When SnW₃Se₈ (space group Imm2, no. 44) is calculated with r2SCAN+D3(BJ), the density of states within about 0.4 eV of the Fermi energy is 0.209 states/eV per atom.

We ran r2SCAN+SOC on IrGa (space group Pnma, no. 62) and found that its density of states within about 0.4 eV of the Fermi energy is 0.590 states/eV per atom.

We ran r²SCAN on Cs2NaRuC6N6 (space group Fm-3m) and found that its density of states within about 0.4 eV of the Fermi energy is 0.271 states/eV per atom, its spin polarization near the Fermi level is -87.45 % and its largest local magnetic moment (spin contribution) is 0.714 μB.

We ran r²SCAN on CuClI (space group P1̄, no. 2) (ordered, space group P1̄, 62% unlike pairs) and found that its density of states within about 0.4 eV of the Fermi energy is 0.519 states/eV per atom.

When Ta₂MoAl₇Co (space group Cm, no. 8) is calculated with r2SCAN+rVV10, the density of states within about 0.4 eV of the Fermi energy is 0.382 states/eV per atom.

When TiNiAl₄ (space group F222, no. 22) is calculated with r2SCAN+rVV10, the density of states within about 0.4 eV of the Fermi energy is 0.694 states/eV per atom.

When ordered In₀.₆₂₅Ga₀.₃₇₅As (space group C2/m, no. 12) is calculated with BEEF-vdW (remark: doubtful), the density of states within about 0.4 eV of the Fermi energy is 0.501 states/eV per atom.

We ran HISS on Pd₂Cu₁₃ (space group P1̄, no. 2) (ε_biax = +1.5% in the (001) plane) and found that its density of states within about 0.4 eV of the Fermi energy is 0.228 states/eV per atom.